Calculated properties

Calculations on gas-phase CO(OH)2 fragmenting into C(OH)2 and atomic oxygen (parent molecule: carbonic acid) with PBE0-D3(BJ)//ωB97X-D3(BJ) (remark: not checked against measurements) yield a D_0 of 6.81 eV.
With B2GP-PLYP-D3(BJ)//ωB97X-D3(BJ), we obtain for gas-phase WBr3 fragmenting into WBr2 and atomic bromine (remark: not checked against measurements) a D_0 of 3.93 eV.
Calculations on the gas-phase dissociation OsO3F → OsO2F + O with r²SCAN-D4//ωB97X-D3(BJ) (remark: not checked against measurements) yield a D_0 of 4.32 eV.
With PBE0-D3(BJ)//ωB97X-D3(BJ), we obtain for the gas-phase dissociation Hdmap → (CH3)2NCH2C(CH3)OH + H (parent molecule: 1-dimethylamino-2-propanol) (remark: not checked against measurements) a D_0 of 3.67 eV.
With CCSD(T)//ωB97X-D3(BJ), we obtain for the gas-phase dissociation AlMeEt → AlEt + CH3 (remark: not checked against measurements) a D_0 of 1.86 eV.
With B2GP-PLYP-D3(BJ)//ωB97X-D3(BJ), we obtain for gas-phase SeHBr fragmenting into SeH and atomic bromine (remark: not checked against measurements) a D_0 of 2.02 eV.
Calculations on gas-phase TaF3(OH) fragmenting into TaF2(OH) and atomic fluorine with r²SCAN-D4//ωB97X-D3(BJ) (remark: not checked against measurements) yield a D_0 of 6.04 eV.
Calculations on the gas-phase dissociation NsBu2 → CH3CH2CH(CH3)NC(CH3)CH2CH3 + H (parent molecule: di-sec-butylaminyl radical) with PBE0-D3(BJ)//ωB97X-D3(BJ) (remark: not checked against measurements) yield a D_0 of 1.27 eV.
With B2GP-PLYP-D3(BJ)//ωB97X-D3(BJ), we obtain for the gas-phase dissociation InMe2(vinyl) → InMe(vinyl) + CH3 (remark: not checked against measurements) a D_0 of 2.65 eV.
With CCSD(T)//ωB97X-D3(BJ), we obtain for gas-phase C2F3I fragmenting into C2F3 and atomic iodine (parent molecule: trifluoroiodoethylene) (remark: not checked against measurements) a D_0 of 2.86 eV.
Calculations on gas-phase RuH3 fragmenting into RuH2 and atomic hydrogen with r²SCAN-D4//ωB97X-D3(BJ) (remark: not checked against measurements) yield a D_0 of 2.63 eV.
With r²SCAN-D4//ωB97X-D3(BJ), we obtain for the Nb(OH)3 + OH dissociation channel of the isolated Nb(OH)4 molecule (remark: not checked against measurements; a ground state's spin is unsure) a D_0 of 4.73 eV.
Calculations on the gas-phase dissociation SiF3(SMe) → SiF3 + SMe with ωB97M-V//ωB97X-D3(BJ) (remark: not checked against measurements) yield a D_0 of 4.06 eV.
With B2GP-PLYP-D3(BJ)//ωB97X-D3(BJ), we obtain for gas-phase SiHFCl fragmenting into SiHF and atomic chlorine (remark: not checked against measurements) a D_0 of 3.40 eV.
With r²SCAN-D4//ωB97X-D3(BJ), we obtain for the gas-phase dissociation GeCl2I → GeClI + Cl (remark: not checked against measurements) a D_0 of 2.27 eV.
With B2GP-PLYP-D3(BJ)//ωB97X-D3(BJ), we obtain for the gas-phase dissociation isoprene → CH3C(CH2)CHCH + H (parent molecule: 2-methyl-1,3-butadiene) (remark: not checked against measurements) a D_0 of 4.68 eV.
With r²SCAN-D4//ωB97X-D3(BJ), we obtain for gas-phase Ta(O)H2 fragmenting into TaH2 and atomic oxygen (remark: not checked against measurements; a ground state's spin is unsure) a D_0 of 8.60 eV.
With B2GP-PLYP-D3(BJ)//ωB97X-D3(BJ), we obtain for the RuBr(CO)2 + CO dissociation channel of the isolated RuBr(CO)3 molecule (remark: not checked against measurements) a D_0 of 1.30 eV.
With r²SCAN-D4//ωB97X-D3(BJ), we obtain for the Ir(SiH3) + CO dissociation channel of the isolated Ir(SiH3)(CO) molecule (remark: not checked against measurements; includes a large, rough spin-orbit shift) a D_0 of 2.85 eV.
Calculations on the fragmentation of InO into indium and oxygen atoms in the vapor phase with ωB97M-V//ωB97X-D3(BJ) (remark: not checked against measurements) yield a D_0 of 3.36 eV.
Calculations on the gas-phase dissociation Rh(C5Me5)(C2H4) → Rh(C2H4) + C5Me5 with r²SCAN-D4//ωB97X-D3(BJ) (remark: not checked against measurements) yield a D_0 of 3.28 eV.
Calculations on the gas-phase dissociation Si(NMe2)(OEt) → Si(OEt) + NMe2 with B2GP-PLYP-D3(BJ)//ωB97X-D3(BJ) (remark: not checked against measurements) yield a D_0 of 3.95 eV.
Calculations on the gas-phase dissociation PdMe2 → PdMe + CH3 with B2GP-PLYP-D3(BJ)//ωB97X-D3(BJ) (remark: not checked against measurements) yield a D_0 of 2.26 eV.
With r²SCAN-D4//ωB97X-D3(BJ), we obtain for the gas-phase dissociation SnMe2(NH2)2 → SnMe2(NH2) + NH2 (remark: not checked against measurements) a D_0 of 2.94 eV.